Simulation summary

Calculations on the gas-phase EI fragmentation of GaH3(AsH3) giving [GaH3]⁺ (a loose complex of fragments) + AsH3 + 2e⁻ with B2GP-PLYP-D3(BJ)//ωB97X-D3(BJ) (remark: not checked against measurements) yield a thermochemical threshold energy at 0 K of 10.55 eV.
Calculations on the gas-phase ion-pair formation e⁻ + Ru(dmbd)(CO)2 → Ru(CO)2⁻ + dmbd⁺ + e⁻ (dmbd: 2,3-dimethylbutadiene) with PBE0-D3(BJ)//ωB97X-D3(BJ) (remark: not checked against measurements) yield a thermochemical threshold energy at 0 K of 9.68 eV.
Calculations on the gas-phase dissociative electron attachment e⁻ + SiEtF2 → SiEtF⁻ + F with r2SCAN-D4//ωB97X-D3(BJ) (remark: not checked against measurements) yield a thermochemical threshold energy at 0 K of 4.82 eV.
Calculations on the SiF2⁻ + I dissociation channel of electron attachment to an isolated SiF2I molecule with CCSD(T)//ωB97X-D3(BJ) (remark: not checked against measurements) yield a thermochemical threshold energy at 0 K of 0.81 eV.